cubic SiC (F-43m), Nb_Si at the Si core of the Lomer edge dislocation, Burgers vector 1/2⟨110⟩, line along ⟨110⟩, glide plane (001), core structure: 5/7 ring, one defect per 12.3 Å of line by HSE06 on r²SCAN geometries (remark: the same calculation in r2SCAN missed its lab check in Si; the crystal between the cell's cores is strongly sheared) → dislocation binding energy of the defect with charge +1, positive if attractive 1.47 eV
Si (Fd-3m), Te on Si's site at the perfect 60° dislocation, Burgers vector 1/2⟨110⟩, line along ⟨110⟩, glide plane (111), core structure: glide set, with a 5/7 ring and its core atoms paired along the line, one defect per 15.4 Å of line by r²SCAN (remark: this method missed its lab check) → defect–dislocation binding energy at E_F = E_V + 0.21 eV, positive for attraction 0.78 eV, defect–dislocation binding energy at E_F = E_V + 0.34 eV, positive for attraction 0.91 eV
cubic Ta (Im-3m), carbon interstitial at a 71° mixed dislocation with Burgers vector b = 1/2⟨111⟩, b = 1/2⟨111⟩, line direction ⟨111⟩, slip plane (110), defect spacing of 8.5 Å along the line by RPBE on PBEsol geometries (remark: the same calculation in r2SCAN missed its lab check) → segregation energy to the dislocation, sign chosen so that positive means attraction 0.48 eV
cubic Nb (Im-3m), substitutional Ar on the Nb site at the 1/2⟨111⟩ edge dislocation, b = 1/2⟨111⟩, line direction ⟨112⟩, slip plane (110), defect spacing of 8.0 Å along the line by PBEsol (remark: the same calculation in r2SCAN missed its lab check in other metals) → segregation energy to the dislocation, sign chosen so that positive means attraction 1.02 eV
Al (Fm-3m), interstitial Al at the 1/2⟨110⟩ edge dislocation, Burgers vector 1/2⟨110⟩, line along ⟨112⟩, glide plane (111), one defect per 9.8 Å of line by r²SCAN on PBEsol geometries (remark: this method missed its lab check; may not be converged with the cell's size) → segregation energy to the dislocation, sign chosen so that positive means attraction 2.66 eV
Ge (Fd-3m), Ag on Ge's site at the perfect screw dislocation, Burgers vector 1/2⟨110⟩, line along ⟨110⟩, core structure: glide set, reconstructed with a double period, one defect per 16.1 Å of line by dielectric-dependent r²SCAN hybrid on r²SCAN geometries (remark: the same calculation in r2SCAN missed its lab check in Si; an electronic state is unsure) → dislocation binding energy of the defect with charge -1, positive if attractive 1.45 eV
cubic AlAs (F-43m), B_Al at the As core of the 30° Shockley partial dislocation, Burgers vector 1/6⟨112⟩, line along ⟨110⟩, glide plane (111), core structure: glide set, with its core atoms paired along the line, one defect per 16.1 Å of line by r²SCAN (remark: this method missed its lab check in Si) → dislocation binding energy of the defect with charge 0, positive if attractive 0.31 eV
GaAs (F-43m), N on As's site at the Ga core of the perfect 60° dislocation, Burgers vector 1/2⟨110⟩, line along ⟨110⟩, glide plane (111), core structure: glide set, with a 5/7 ring and a single period, one defect per 16.0 Å of line by r²SCAN (remark: this method missed its lab check in Si) → defect–dislocation binding energy at E_F = E_V + 0.16 eV, positive for attraction 0.99 eV, defect–dislocation binding energy at E_F = E_V + 0.72 eV, positive for attraction 1.00 eV
hexagonal GaN (P63mc), substitutional Co on the Ga site at a mixed-type threading dislocation with b = a + c, b = (1/3)⟨11-23⟩, u = [0001], gliding on (1-100), lowest-energy core of those found, linear defect density 1/(10.4 Å) by r²SCAN (remark: this method missed its lab check in Si; an electronic state is unsure; may not be converged with the cell's size) → E_b to the dislocation (E_b > 0 attractive), E_F at midgap, q_core = 0, q_bulk = -1 1.48 eV, dislocation binding energy of the defect with charge +1, positive if attractive 1.82 eV, dislocation binding energy of the defect with charge 0, positive if attractive 1.40 eV, dislocation binding energy of the defect with charge -1, positive if attractive 1.03 eV
GaSb (F-43m), interstitial H at the Sb core of the 90° Shockley partial, Burgers vector 1/6⟨112⟩, line along ⟨110⟩, glide plane (111), core structure: glide set, with the double-period reconstruction, one defect per 17.3 Å of line by r²SCAN (remark: this method missed its lab check in Si; includes the potential of a charged line, which depends on the cell) → defect–dislocation binding energy at E_F = E_V + 0.07 eV, positive for attraction 0.72 eV, defect–dislocation binding energy at E_F = E_V + 0.35 eV, positive for attraction 1.42 eV
BN (F-43m), Ni on B's site at the perfect screw dislocation, Burgers vector 1/2⟨110⟩, line along ⟨110⟩, lowest core structure found, one defect per 10.2 Å of line by r²SCAN (remark: this method missed its lab check in Si) → defect–dislocation binding energy at E_F = E_V + 1.66 eV, positive for attraction 1.88 eV, defect–dislocation binding energy at E_F = E_V + 3.68 eV, positive for attraction 2.07 eV